Computed values

Ti-alloyed polar Pca2₁ HfO₂ with Ti on 6.25% of cation sites, stress-free, one Hf₃₀Ti₂O₆₄ SQS, monodomain, 1 = long axis, 3 = polarization direction with fluorite as the nonpolar reference
functional: DFT-HSE06
remark: not checked against measurements
e33: -1.71 C/m²
e31: -2.98 C/m²
e32: -1.93 C/m²
e15: -0.56 C/m²
e24: 0.46 C/m²

wurtzite-type ZnO with magnesium substituted on 4.17% of the cation sites, single-domain, fully relaxed Zn₄₆Mg₂O₄₈ supercell, one special quasi-random structure
functional: DFT-HSE06
remark: not checked against measurements
e33: 1.18 C/m²
e31: -0.57 C/m²
e15: -0.44 C/m²
piezoelectric stress constant e31,f of a clamped thin film: -1.14 C/m²

Mg and Hf co-doped wurtzite AlN (16.7% and 16.7% of cation sites, respectively), (0001) film, εxx = εyy = -3%, single SQS cell (Al₃₂Mg₈Hf₈N₄₈), single ferroelectric domain
functional: r2SCAN+rVV10
remark: not checked against measurements
e33: 1.51 C/m²
e31: -0.76 C/m²
e15: -0.53 C/m²
piezoelectric stress constant e31,f of a clamped thin film: -1.37 C/m²

Ca and Hf co-doped wurtzite AlN (16.7% and 16.7% of cation sites, respectively), (0001) film, εxx = εyy = 0%, single SQS cell (Al₃₂Ca₈Hf₈N₄₈), single ferroelectric domain
functional: r2SCAN+rVV10
remark: not checked against measurements
e33: 1.74 C/m²
e31: -0.73 C/m²
e15: -0.32 C/m²
piezoelectric stress constant e31,f of a clamped thin film: -1.63 C/m²

wurtzite-phase AlN, single-domain (0001) epitaxial film, -2% in-plane biaxial strain
functional: DFT-PBEsol
remark: not checked against measurements
e33: 1.24 C/m²
e31: -0.75 C/m²
e15: -0.48 C/m²
piezoelectric stress constant e31,f of a clamped thin film: -1.08 C/m²

polar orthorhombic (Pca21) HfO2 with Al on 6.25% of the cation sites, compensating vacancies on 1.56% of the O sites and uncompensated vacancies on 1.56% of the O sites, stress-free, one quasi-random Hf30Al2O62 cell, single domain, axis 1 the long one and 3 along the polarization as counted from fluorite
functional: DFT-HSE06
remark: not checked against measurements
e33: -1.29 C/m²
e31: -1.96 C/m²
e32: -1.31 C/m²
e15: -0.43 C/m²
e24: 0.70 C/m²

wurtzite-type GaN with scandium substituted on 8.33% of the cation sites, (0001) film, εxx = εyy = +2%, single SQS cell (Ga₄₄Sc₄N₄₈), single ferroelectric domain
functional: DFT (LDA)
remark: not checked against measurements
e33: 1.38 C/m²
e31: -0.33 C/m²
e15: -0.21 C/m²
piezoelectric stress constant e31,f of a clamped thin film: -0.77 C/m²

silicon-doped wurtzite Al₀.₆₇Sc₀.₃₃N (6.25% of the cation sites) with 2.08% compensating cation vacancies, single-domain, fully relaxed Al₂₈Sc₁₆Si₃N₄₈ supercell, one special quasi-random structure
functional: DFT-r2SCAN
remark: not checked against measurements
e33: 2.28 C/m²
e31: -0.61 C/m²
e15: -0.30 C/m²
piezoelectric stress constant e31,f of a clamped thin film: -1.95 C/m²

Si-alloyed polar Pca2₁ HfO₂ with Si on 6.25% of cation sites, (111) film, +2% biaxial strain, Hf₃₀Si₂O₆₄ SQS cell, single domain, axis 1 = long axis, axis 3 ∥ P (fluorite reference)
functional: r2SCAN+rVV10
remark: not checked against measurements; the polar phase is strongly distorted
e33: -2.27 C/m²
e31: -3.04 C/m²
e32: -1.82 C/m²
e15: -0.38 C/m²
e24: 0.78 C/m²

wurtzite-type GaN with yttrium substituted on 16.7% of the cation sites, single-domain, fully relaxed Ga₄₀Y₈N₄₈ supercell, one special quasi-random structure
functional: DFT-r2SCAN
remark: not checked against measurements
e33: 1.29 C/m²
e31: -0.55 C/m²
e15: -0.33 C/m²
piezoelectric stress constant e31,f of a clamped thin film: -1.06 C/m²

lanthanum-doped wurtzite ZnO (8.33% of the cation sites) with 4.17% compensating cation vacancies, single-domain, fully relaxed Zn₄₂La₄O₄₈ supercell, one special quasi-random structure
functional: r2SCAN+rVV10
remark: not checked against measurements
e33: 1.34 C/m²
e31: -0.48 C/m²
e15: -0.28 C/m²
piezoelectric stress constant e31,f of a clamped thin film: -1.15 C/m²

calcium-doped HfO₂ in the polar Pca2_1 phase, Ca on 6.25% of cation sites with compensating V_O on 3.12% of O sites, (111) film, -2% biaxial strain, Hf₃₀Ca₂O₆₂ SQS cell, single domain, axis 1 = long axis, axis 3 ∥ P (fluorite reference)
functional: r2SCAN+rVV10
remark: not checked against measurements
e33: -1.61 C/m²
e31: -0.86 C/m²
e32: -1.59 C/m²
e15: -0.15 C/m²
e24: 0.55 C/m²

Zn and Si co-doped wurtzite GaN (16.7% and 16.7% of cation sites, respectively), (0001) film, εxx = εyy = -2%, single SQS cell (Ga₃₂Zn₈Si₈N₄₈), single ferroelectric domain
functional: r2SCAN+rVV10
remark: not checked against measurements
e33: 0.52 C/m²
e31: -0.63 C/m²
e15: -0.41 C/m²
piezoelectric stress constant e31,f of a clamped thin film: -0.76 C/m²

wurtzite-type ZnO with magnesium substituted on 50% of the cation sites, (0001) film, εxx = εyy = +1%, single SQS cell (Zn₂₄Mg₂₄O₄₈), single ferroelectric domain
functional: DFT-r2SCAN
remark: not checked against measurements
e33: 1.69 C/m²
e31: -0.60 C/m²
e15: -0.40 C/m²
piezoelectric stress constant e31,f of a clamped thin film: -1.69 C/m²

wurtzite-type Al₀.₇₅Sc₀.₂₅N with lanthanum substituted on 8.33% of the cation sites, (0001) film, εxx = εyy = +3%, single SQS cell (Al₃₂Sc₁₂La₄N₄₈), single ferroelectric domain
functional: DFT-PBEsol
remark: not checked against measurements
e33: 3.42 C/m²
e31: -0.69 C/m²
e15: -0.26 C/m²
piezoelectric stress constant e31,f of a clamped thin film: -3.36 C/m²

lanthanum-doped ZrO₂ in the polar Pca2_1 phase, La on 6.25% of cation sites with compensating V_O on 1.56% of O sites, (111) film, -2% biaxial strain, Zr₃₀La₂O₆₃ SQS cell, single domain, axis 1 = long axis, axis 3 ∥ P (fluorite reference)
functional: DFT-PBEsol
remark: not checked against measurements
e33: -1.73 C/m²
e31: -0.85 C/m²
e32: -1.94 C/m²
e15: -0.01 C/m²
e24: 0.79 C/m²

wurtzite Zn0.67Mg0.33O with Sr on 8.33% of the cation sites, stress-free, one quasi-random Zn28Mg16Sr4O48 cell, single domain
functional: DFT-HSE06
remark: not checked against measurements
e33: 1.42 C/m²
e31: -0.53 C/m²
e15: -0.44 C/m²
piezoelectric stress constant e31,f of a clamped thin film: -1.30 C/m²

Ca and Ti co-doped wurtzite GaN (16.7% and 16.7% of cation sites, respectively), single-domain, fully relaxed Ga₃₂Ca₈Ti₈N₄₈ supercell, one special quasi-random structure
functional: r2SCAN+rVV10
remark: not checked against measurements
e33: 1.16 C/m²
e31: -0.47 C/m²
e15: -0.27 C/m²
piezoelectric stress constant e31,f of a clamped thin film: -1.00 C/m²

gallium-doped wurtzite Zn₀.₆₇Mg₀.₃₃O (12.5% of the cation sites) with 6.25% compensating cation vacancies, single-domain, fully relaxed Zn₂₃Mg₁₆Ga₆O₄₈ supercell, one special quasi-random structure
functional: DFT-PBEsol
remark: not checked against measurements
e33: 1.68 C/m²
e31: -0.65 C/m²
e15: -0.40 C/m²
piezoelectric stress constant e31,f of a clamped thin film: -1.76 C/m²

Sn-alloyed polar Pca2₁ HfO₂ with Sn on 25% of cation sites, stress-free, one Hf₂₄Sn₈O₆₄ SQS, monodomain, 1 = long axis, 3 = polarization direction with fluorite as the nonpolar reference
functional: DFT (LDA)
remark: not checked against measurements
e33: -2.13 C/m²
e31: -2.76 C/m²
e32: -1.70 C/m²
e15: -0.42 C/m²
e24: 0.38 C/m²

ZrO₂ (polar orthorhombic, Pca2_1) with Al on 6.25% of cation sites and O-site vacancies of which 1.56% of O sites are compensating and 3.12% uncompensated, stress-free, one Zr₃₀Al₂O₆₁ SQS, monodomain, 1 = long axis, 3 = polarization direction with fluorite as the nonpolar reference
functional: DFT-r2SCAN
remark: not checked against measurements
e33: -1.02 C/m²
e31: -0.81 C/m²
e32: -1.18 C/m²
e15: -0.11 C/m²
e24: 1.08 C/m²

Ge-alloyed polar Pca2₁ ZrO₂ with Ge on 6.25% of cation sites, (111) film, +1% biaxial strain, Zr₃₀Ge₂O₆₄ SQS cell, single domain, axis 1 = long axis, axis 3 ∥ P (fluorite reference)
functional: DFT-r2SCAN
remark: not checked against measurements
e33: -1.88 C/m²
e31: -2.89 C/m²
e32: -2.14 C/m²
e15: -0.54 C/m²
e24: 0.97 C/m²

wurtzite-type GaN with scandium substituted on 33.3% of the cation sites, (0001) film, εxx = εyy = -1%, single SQS cell (Ga₃₂Sc₁₆N₄₈), single ferroelectric domain
functional: DFT (LDA)
remark: not checked against measurements
e33: 1.47 C/m²
e31: -0.62 C/m²
e15: -0.34 C/m²
piezoelectric stress constant e31,f of a clamped thin film: -1.38 C/m²

wurtzite-type AlN with boron substituted on 8.33% of the cation sites, (0001) film, εxx = εyy = +1%, single SQS cell (Al₄₄B₄N₄₈), single ferroelectric domain
functional: DFT-r2SCAN
remark: not checked against measurements
e33: 1.57 C/m²
e31: -0.45 C/m²
e15: -0.13 C/m²
piezoelectric stress constant e31,f of a clamped thin film: -0.92 C/m²